DFT results

Formula  Symmetry  Case  Method  Computed direct band gap [eV]
zirconium silicate  #115  external pressure of 5 GPa  PBE0@PBE  4.726
SrCa2F6 (strontium calcium fluoride)  #139  uniaxial strain ε = -1.5% along [100]  HSE06@PBE  9.401